Computed values

Q: What does DFT (r2SCAN) give for orthorhombic MgZrCo [Cmcm, no. 63] (under an applied pressure of 3 GPa)?
A: The lowest optical phonon at the zone centre (negative if imaginary) is 98.08 cm⁻¹.

Q: What does DFT-PBEsol give for RbLiNa2SeS [Imm2]?
A: The lowest optical phonon at the zone centre (negative if imaginary) is -123.4 cm⁻¹, the mean electronic relative permittivity is 4.112 and the long-wavelength refractive index (mean over directions) is 2.028.

Task: estimate the MVS result for tetragonal YPbO2Cl [I4mm, no. 107].
Answer: hole mass (harmonic mean over directions) 2.771 m_e

Task: estimate the DFT-PBEsol result for cubic MgAu4Sn [F-43m, no. 216].
Answer: density of states within about 0.4 eV of the Fermi level 0.392 states/eV per atom and highest zone-centre vibration of the computed cell 223.5 cm⁻¹

Q: What does DFT-PBEsol give for tetragonal Lu2PdAg [P4/mmm, no. 123]?
A: The lowest optical phonon at the zone centre (negative if imaginary) is 70.39 cm⁻¹.

Q: What does PET-OMAD-S (machine-learned potential) give for chalcopyrite BeGeP2?
A: The volume is 17 Å³ per atom.

Task: estimate the DFT-PBEsol result for orthorhombic La2CdSi [Pmmm, no. 47].
Answer: formation energy -0.5 eV per atom

Q: What does AM05 give for orthorhombic MnCrB2 [Amm2, no. 38] (at the lattice parameters of WCrB2)?
A: The density of states within about 0.2 eV of the Fermi level is 0.694 states/eV per atom, the mean Fermi velocity is 2.314 10⁵ m/s, the spin polarisation near the Fermi level is 25.84 % and the largest spin moment on one atom is 2.303 μB.